Simulation summary

Crystal	Symmetry	System	Theory	Remark	Result
BiCrF6	R-3, #148	neutral vacant F site (VF), simulation box of 32 atoms	PBEsol+DMFT	-	largest screened d-shell local moment in the paramagnetic phase 3.898 Bohr magnetons; maximum short-time (τ = 0) d-shell moment 3.936 Bohr magnetons
SrMg6Sn2	P4/mmm, #123	neutral vacant Sr site (VSr), simulation box of 36 atoms	HSE06	-	DOS within ~0.4 eV of EF 0.289 states/eV per atom
CaMoO4	I41/amd	neutral Mo vacancy, 48-atom cell	r2SCAN	-	net spin magnetisation per cell 6 Bohr magnetons; maximum local spin moment 1.413 Bohr magnetons
(010)-oriented Cr4Ni surface	Fmmm, #69	film thickness 3.9 Å	r2SCAN	-	DOS within ~0.2 eV of EF 0.975 states/eV per atom
Cd7S2Te5	R3m	Cu substituting for Cd (site 6 of 7), 1 in 21	LDA	doubtful	net spin magnetisation per cell 0.146 Bohr magnetons; maximum local spin moment 0.034 Bohr magnetons
(11-20)-oriented CsIrS2 surface	P6_3/mmc, #194	film thickness 3.8 Å	r2SCAN	doubtful	work function 2.3 eV
Rb3Li3Zn2CdS6	F222	-	HSE06	-	average volume per atom 23 Å³ per atom
Hf4S2Se5Te	Pm, #6	neutral vacant Te site (VTe), simulation box of 48 atoms	PBEsol	doubtful	net spin magnetisation per cell 0.000 Bohr magnetons